* HeCoF3 (space group I41/amd): r²SCAN+U magnetic moment per atom 0.00 Bohr magnetons per atom
* nickel tin arsenide Ni₄Sn₇As₆ (space group R3̄, No. 148): DFT (r2SCAN) mean atomic volume 20.0 Å³/atom
* Cs2GaAlH4 (space group Pmc21): DFT (r2SCAN) density ρ 3.29 g/cc, energy above the lowest-energy combination of other phases 15 meV per atom, cohesive energy per atom 2.44 eV per atom
* GeS (space group R3m, No. 160): DFT (PBE) enthalpy of formation -0.23 eV per atom [measured: GeS (Pnma): formation enthalpy = -69 kJ/mol (298 K)]
* copper molybdenum sulfide CuMoS₂ (space group Pc, No. 7): DFT (r2SCAN) magnetic moment per atom 0.00 Bohr magnetons per atom
* lanthanum manganese boride LaMn₂B₆ (space group Immm, No. 71): DFT (r2SCAN) density ρ 5.99 g/cc, energy above the lowest-energy combination of other phases 30 meV per atom, cohesive energy per atom 5.81 eV per atom, N(E_F) 0.25 per eV per atom
* barium nickel plutonium oxide Ba₃NiPuO₆ (space group R3̄c, No. 167): DFT (r2SCAN) density ρ 7.54 g/cc, energy above the lowest-energy combination of other phases 31 meV per atom, cohesive energy per atom 5.56 eV per atom
* ordered Zr₀.₅Ti₂.₅Sb (space group P4̄m2, No. 115): DFT (PBE) incompressibility 116 GPa